Compound; Symmetry; Case; Method; Remark; Result
AlB2; P6/mmm; Co in dilute solid solution; DFT (r2SCAN); it replaces Al; "ΔH_sol at saturation 1.47 eV; volume change of the host lattice -2.5 Å³ per solute atom; impurity magnetic moment 1.7 μ_B"
LiGaSi2O6 clinopyroxene; C2/c; Mg_Ga; hybrid DFT (HSE06); "further charges may be stable; The perfect crystal gains by a distortion that a defect or a carrier set off in another calculation, so it is probably unstable at 0 K, and these numbers are for the undistorted form"; "acceptor ionization energy (0/1-) 0.96 eV; E_CBM - E(0/1-) 5.56 eV"
InGaZnO4; P2/m; Si_Ga-Va_In complex, chemically ordered alloy; hybrid DFT (HSE06); "Si_Ga–v_In can rearrange into a lower defect; shallow levels aren't counted"; lowest stable charge state q_min -2 e
diamond cubic Si; Fd-3m; Mg on Si's site, in the growth that favours it most; r²SCAN with HSE06 band edges; further charges may be stable; "formation energy in the 0 charge state with the Fermi level at the valence band maximum 2.94 eV; formation energy in the -1 charge state with the Fermi level at the valence band maximum 3.60 eV; formation energy in the -2 charge state with the Fermi level at the valence band maximum 4.69 eV"
ScFe4Al; F-43m; (111) surface plane, terminated by a half-occupied layer of Fe over Al; DFT (r2SCAN); -; workfunction 4.0 eV
ZnCrF6; R-3; (0001) surface plane, terminated by a half-occupied layer of Zn over 3 F; r²SCAN+U; -; "energy of occupied surface states above the valence band maximum 0.60 eV; mean tensile surface stress (τ11 + τ22)/2 -0.5 N/m"
NaCl-type SrO; -; Va_Sr, in the growth environment that most promotes this defect; r²SCAN with HSE06 band edges; -; "formation energy in the +1 charge state with the Fermi level at the valence band maximum 3.95 eV; formation energy in the -1 charge state with the Fermi level at the valence band maximum 4.24 eV; formation energy in the -2 charge state with the Fermi level at the valence band maximum 5.59 eV"
ordered Sr0.5Ca0.5PdSn2; Amm2; (001) surface plane, terminated by Ca over 2 Sn; DFT (r2SCAN); -; workfunction 3.0 eV